First-principles data

compound; symmetry; method; lattice constant a [Å]; lattice constant c [Å]; density [g/cm³]; mean distance to the nearest neighbour [Å]
ZrSnS4; P3m1; r2SCAN+D3(BJ); 3.665; 11.85; 4.075; 2.566